Computed values

compound, space group, theory, remark, enthalpy of formation [eV atom⁻¹]
ZrTiZn4, Pmmm, r2SCAN+D3(BJ), -, -0.27
Hf1 S3 Se1 Ti1, P3m1, MS2, doubtful: it includes the strain energy of another functional's geometry, -1.46
silver chromite, Cmcm, r2SCAN meta-GGA, -, -1.67
copper cadmium gallium sulfide CuCd2GaS4, I-4, r2SCAN meta-GGA, -, -0.77
potassium cobalt selenide KCoSe2, R3m, mBEEF, -, -0.69
MgYScPd2 intermetallic, I-4m2, r2SCAN meta-GGA, -, -0.66
cobalt aluminum germanide Co2AlGe2, P-3m1, rSCAN, -, -0.19
Ga6As5Sb, P-4m2, DFT-LDA, -, -0.28